{"formula": "isolated Al atom on defective free-standing ML 1T-HfSe2 (one V_Se, upper Se sublayer)", "case": "at the saddle point for penetration through the sheet", "xc": "r2SCAN+rVV10", "height above the sheet's mid-plane [Å]": -2.08, "Bader charge of Al [e]": 1.86, "shortest Al-Se distance [Å]": 2.32, "shortest Al-Hf distance [Å]": 3.11, "deformation energy of the sheet [eV]": 1.47}
{"formula": "AlIn3As4", "sg": "P-43m, cubic", "case": "In-site Ru (Ru_{In}), ordered alloy", "xc": "r2SCAN+rVV10 with HSE06 band edges + a polaron self-interaction correction", "remark": "such peaks were too low in GaN", "emission peak if radiative (hole capture at charge 0) [eV]": 0.56}
{"formula": "gas-phase reaction ReO3(NEt2) → ReO3 + NEt2", "xc": "ωB97M-V//PBE0-D3(BJ)", "remark": "not checked against measurements", "bond dissociation enthalpy at 298 K [kJ/mol]": 341.1, "Gibbs energy of reaction at 298 K and 1 bar [kJ/mol]": 286, "Gibbs energy of reaction at 500 K and 1 bar [kJ/mol]": 248, "Gibbs energy of reaction at 700 K and 1 bar [kJ/mol]": 210}
{"formula": "migration of the Cl atom from a deeper site toward the Al-terminated (100) surface of RuAl", "case": "from the preferred subsurface site in the top 2.15 Å to the preferred adsorption site, at 1.4 Cl atoms per nm²", "xc": "rev-vdW-DF2 + harmonic transition-state theory", "remark": "not checked against measurements; a host atom moved far off its site; a lower route may have been missed; the saddle leads to a state with a displaced host atom", "log10 of the rate constant in s⁻¹ (200 °C)": 3.6, "log10 of the rate constant in s⁻¹ (300 °C)": 5.2, "log10 of the rate constant in s⁻¹ (400 °C)": 6.3}